{"formula": "HfO6Si2", "sg": "C222, #21", "case": "-1% strain applied along the [010] axis", "xc": "MACE-MPA-0+D3(BJ) (machine-learned potential)", "V/N [Å3/atom]": 16.8}
{"formula": "MoNbS3Se", "sg": "P3m1, #156", "case": "under 0.5 GPa", "xc": "PBE+D3(BJ)", "V/N [Å3/atom]": 18.4}
{"formula": "Cr2WMoN4", "sg": "P3m1", "case": "-3% biaxial strain in the (0001) plane", "xc": "DFT-PBE", "V/N [Å3/atom]": 8.8}
{"formula": "NbO5Ta", "sg": "P2/m, #10", "xc": "SevenNet-l3i5+D3(BJ) (machine-learned potential)", "V/N [Å3/atom]": 14.1}